Computed values

crystal  space group  functional  result
Bi2MnZr6  P-62m  r²SCAN  hyperbolic window width ΔE 0.00 eV; chroma in the L*a*b* color space 6; CIELAB lightness 77; a* value 1; CIELAB b* 6; smallest eigenvalue of the plasma frequency tensor 1.03 eV
Y2Mn5Co12  R3m  r²SCAN  D_calc 7.50 g/cc; decomposition energy ΔEd (compound minus competing phases) 47 meV/atom; cohesive energy per atom 4.38 eV per atom; density of states at the Fermi level 0.69 per eV per atom
Ag4Ba4Si2Te9  Pbam  HSE06  calculated band gap 0.97 eV
lithium thiogallate  Pna21  r2SCAN, of the electrons alone, at long wavelengths  optical birefringence 0.044; index of refraction 2.131
rock-salt lead polonide  -  HSE06, on the structure from r2SCAN+rVV10  HSE06 electronic dielectric constant 32.70
TeSe  P1  strained cells' stresses (r2SCAN+rVV10)  longitudinal elastic modulus (AMSET input) 41 GPa
HfSb  P213  the Boltzmann equation for a metal (on r2SCAN's electron-phonon coupling, with PBEsol's spin-orbit correction)  r2SCAN electron mean free path at 300 K, including any spin-orbit correction 8.7 nm; ρph(300 K) from r2SCAN with any SOC correction 23.18 μΩ-cm; 300 K resistivity of 8-nm-wide square nanowires from r2SCAN, corrected for spin-orbit interaction where applicable 43.2 μΩ-cm; electron mean free time in the Drude model at 300 K 13.7 fs; resistivity anisotropy ρ_max/ρ_min (r2SCAN, with any spin-orbit correction) 1.00; electrical resistivity due to phonon scattering at 300 K in the direction of highest conductivity (r²SCAN plus any spin-orbit coupling correction) 23.18 μΩ-cm
InRbTe2  I4/mcm  r²SCAN  modulus of rigidity 11 GPa; elastic modulus 27 GPa
Ag4Pd6Mg5Si16  F-43m  r²SCAN  modulus of rigidity 47 GPa; elastic modulus 124 GPa
AlSc2B2  Cmmm  r²SCAN  calculated band gap 0.00 eV
Al2GeTe  I-42d  r2SCAN+rVV10  r2SCAN-BTE κl ∥ a at 300 K 24.13 W/m·K; b-axis κl at T = 300 K obtained by solving the BTE with the r²SCAN functional 24.13 W/m·K; lattice thermal conductivity along the c axis at 300 K (BTE, r2SCAN) 21.68 W/m·K; phonon MFP at 50% of cumulative κL at 300 K from the Boltzmann transport equation with r2SCAN 375.8 nm; direction-averaged phonon thermal conductivity of the isotopically pure crystal at 300 K from the Boltzmann transport equation with r2SCAN 24.57 W/m·K; relative weight of four-phonon processes in the scattering of heat-conducting phonons at 300 K (r2SCAN Boltzmann transport) 10.0 %
kesterite ZnAg2GeS4  -  HSE06 with spin-orbit coupling  E_inv (HSE06, negative for inverted bands) 2.13 eV; HSE06 band gap including spin–orbit coupling 2.13 eV; HSE06 topologically non-trivial gap 0.00 eV